First-principles data

With r2SCAN+rVV10, we obtain for VCuTl2Se4 (P2/c) a ΔEf of -0.59 eV/atom.
Calculations on Al4Cu3Co (P4/mmm) with DFT-r2SCAN yield a magnetic moment of 0.00 μB/atom.
With r2SCAN+rVV10, we obtain for magnesium indium sulfide (Pnma) a calculated electronic band gap of 1.83 eV.
With DFT-PBEsol, we obtain for the (320) surface of W8Ta3N18 (Amm2) a surface energy of 2.47 J/m2.
With DFT-r2SCAN, we obtain for Au2TaTi2B4 (P21/m) a magnetic moment of 0.00 μB/atom.
Calculations on the (11-20) surface of Os3TiSi2 (P-3m1) with DFT-r2SCAN yield a surface energy of 2.37 J/m2.
With DFT-r2SCAN, we obtain for the (110) surface of PbCd15Ge8Si8P32 (P-4) a surface energy of 0.70 J/m2.
With DFT-r2SCAN, we obtain for In3K2RbO6 (P-3m1) a K0 of 100 GPa.
With DFT-HSE06, we obtain for Zn8(SeO5)(SeO4)7 (P1) a magnetic moment of 0.00 μB/atom.
Calculations on Pt2Na6O (Fm-3m) with DFT-r2SCAN yield a shear modulus G of 13 GPa and a Young modulus of 33 GPa.
Calculations on the (0001) surface of Nb9Cr3S16 (P-3m1) with DFT-r2SCAN yield a vacuum work function of 3.92 eV.
With DFT-r2SCAN, we obtain for the (100) surface of SnCa4Ge (P21/m) (remark: on (100), N next to Ca, H to Ge) a r2SCAN dissociative adsorption energy of NH3 (adjacent fragments) of -1.23 eV.
With DFT-r2SCAN, we obtain for the (100) surface of Ir2Ca2NaO7 (Cmc21) (remark: on (100), O next to Ca, H to O) a r2SCAN dissociative adsorption energy of H2O (adjacent fragments) of -0.95 eV.
With r2SCAN+rVV10, we obtain for Be4Zn2SeS5 (Cm) a calculated electronic band gap of 3.72 eV.
With r2SCAN+U, we obtain for Co8IO31S7F (Cm) a maximum on-site magnetic moment of 2.62 Bohr magnetons, a spontaneous magnetization of 0.00 T and an energy of the lowest non-ferromagnetic order relative to the ferromagnetic state of -5.7 meV per magnetic atom.
Calculations on SrB2C2 (I4/mcm) with DFT-r2SCAN yield a shear modulus G of 98 GPa and a Young modulus of 237 GPa.
With DFT-PBEsol, we obtain for Pt3Ir5Mo (R-3m) a ΔEf of -0.14 eV/atom.
Calculations on the (100) surface of NaYBr4 (P2/c) with DFT-r2SCAN yield a surface energy of 0.10 J/m2.
Calculations on the (30-32) surface of ScInTeO6 (P321) with DFT-r2SCAN yield an ionization potential of 6.52 eV.
With DFT-r2SCAN, we obtain for Ru4ZrHfSi2 (P4/mmm) a magnetic moment of 0.00 μB/atom.
Calculations on the (2-10) surface of Cd2Be3Se4S (P1) with r2SCAN+rVV10 yield a surface energy of 0.54 J/m2.
Calculations on MoW13Ta14O76Te (R3) with r2SCAN+rVV10 yield a theoretical density of 6.44 g/cm^3, a formation energy ΔEcp relative to the most competing phases of 78 meV atom⁻¹ and a cohesion energy of 6.86 eV/atom.
With DFT-r2SCAN, we obtain for 2H-CuYO2 a separation ΔE between the top valence band and the next lower band at the hole band edge of 0.00 eV.
With DFT-r2SCAN, we obtain for Ba5Hf2S11 (P-1) a magnetic moment of 0.00 μB/atom.
Calculations on V3Ru8Al3Sn2 (Pm-3m) with r2SCAN+rVV10 yield a theoretical density of 9.51 g/cm^3, a formation energy ΔEcp relative to the most competing phases of 53 meV atom⁻¹, a cohesion energy of 5.93 eV/atom and a density of states at the Fermi energy of 0.09 per eV per atom.
With DFT-PBEsol, we obtain for Zr2Y3RbO9 (P21/m) a theoretical density of 5.37 g/cm^3 and a formation energy ΔEcp relative to the most competing phases of 55 meV atom⁻¹.
With DFT-r2SCAN, we obtain for Ga12PdLa4 (Im-3m) a shear modulus G of 51 GPa and a Young modulus of 125 GPa.
Calculations on In2Sc5Cu3S10 (P2/m) with r2SCAN+rVV10 yield a theoretical density of 4.09 g/cm^3, a formation energy ΔEcp relative to the most competing phases of 43 meV atom⁻¹ and a cohesion energy of 4.99 eV/atom.
With r2SCAN+rVV10, we obtain for Al12CaSi4O27 (P-3) a ΔEf of -3.29 eV/atom.
With DFT-r2SCAN, we obtain for AlPmO3 (R-3c) a ΔEf of -3.62 eV/atom.
With HSE06+D3, we obtain for Ti6BiS13Cl (P1) a theoretical density of 3.90 g/cm^3 and a formation energy ΔEcp relative to the most competing phases of 59 meV atom⁻¹.
With DFT-r2SCAN, we obtain for the (20-1) surface of Ti2La2Si2O11 (P21/c) a surface energy of 0.92 J/m2.